Computed values

compound  space group  system  functional  surface energy per unit area [J/m²]
orthorhombic perovskite InBiO₃  Pna2₁, #33  (110) surface plane  r2SCAN meta-GGA  0.85
FeKS₂  C2/c, #15  (101̄) surface plane  r2SCAN meta-GGA  0.42